Simulation summary

According to r²SCAN, GeSbTe₃ [R3m] has a signed spin polarisation of the current (majority +, minority −) of 0.00 %, a minimum plasma energy ħω_p over all directions of 4.09 eV, a highest Drude plasma frequency along any direction of 4.77 eV, a ρλ of 16.9 10⁻¹⁶ Ω m², a ρ × λ (best axis) of 15.8 10⁻¹⁶ Ω m² and a (ρλ)_max (worst axis) of 19.6 10⁻¹⁶ Ω m².

At the r²SCAN level, Ca3AgSn3 [C2/m] shows a signed spin polarisation of the current (majority +, minority −) of 0.00 %, a minimum plasma energy ħω_p over all directions of 1.37 eV, a highest Drude plasma frequency along any direction of 3.42 eV, a ρλ of 43.5 10⁻¹⁶ Ω m², a ρ × λ (best axis) of 25.2 10⁻¹⁶ Ω m² and a (ρλ)_max (worst axis) of 124.5 10⁻¹⁶ Ω m².

At the r²SCAN level, TcHf₂B₂ [P4/mbm] shows a signed spin polarisation of the current (majority +, minority −) of 0.00 %, a minimum plasma energy ħω_p over all directions of 2.83 eV, a highest Drude plasma frequency along any direction of 5.59 eV, a ρλ of 19.0 10⁻¹⁶ Ω m², a ρ × λ (best axis) of 9.5 10⁻¹⁶ Ω m² and a (ρλ)_max (worst axis) of 37.9 10⁻¹⁶ Ω m².

At the r2SCAN+rVV10 level, YTe₃ [Cmcm] shows a signed spin polarisation of the current (majority +, minority −) of 0.00 %, an rms Fermi velocity of 14.60 10⁵ m/s, a minimum plasma energy ħω_p over all directions of 0.62 eV, a ρλ of 20.6 10⁻¹⁶ Ω m², a ρ × λ (best axis) of 13.4 10⁻¹⁶ Ω m² and a highest Drude plasma frequency along any direction of 7.43 eV.

According to r2SCAN+rVV10, MgHgSn [F-43m] has a signed spin polarisation of the current (majority +, minority −) of 0.00 %, an rms Fermi velocity of 9.94 10⁵ m/s, a minimum plasma energy ħω_p over all directions of 4.63 eV, a ρλ of 23.5 10⁻¹⁶ Ω m², a ρ × λ (best axis) of 23.5 10⁻¹⁶ Ω m² and a (ρλ)_max (worst axis) of 23.5 10⁻¹⁶ Ω m².

At the r²SCAN level, InAu₂Ag₃ [P3̄m1] shows a signed spin polarisation of the current (majority +, minority −) of 0.00 %, a minimum plasma energy ħω_p over all directions of 7.91 eV, a highest Drude plasma frequency along any direction of 8.57 eV, a ρλ of 9.6 10⁻¹⁶ Ω m², a ρ × λ (best axis) of 9.1 10⁻¹⁶ Ω m² and a (ρλ)_max (worst axis) of 10.9 10⁻¹⁶ Ω m².

At the r²SCAN level, mitrofanovite Pt₃Te₄ [R3̄m] shows a signed spin polarisation of the current (majority +, minority −) of 0.00 %, a minimum plasma energy ħω_p over all directions of 3.36 eV, a highest Drude plasma frequency along any direction of 5.31 eV, a ρλ of 18.5 10⁻¹⁶ Ω m², a ρ × λ (best axis) of 14.8 10⁻¹⁶ Ω m² and a (ρλ)_max (worst axis) of 36.2 10⁻¹⁶ Ω m².

According to r²SCAN, Cs2BaIr [Cmcm] has a signed spin polarisation of the current (majority +, minority −) of 0.00 %, a minimum plasma energy ħω_p over all directions of 1.29 eV, a highest Drude plasma frequency along any direction of 2.19 eV, a ρλ of 56.6 10⁻¹⁶ Ω m², a ρ × λ (best axis) of 38.6 10⁻¹⁶ Ω m² and a (ρλ)_max (worst axis) of 98.5 10⁻¹⁶ Ω m².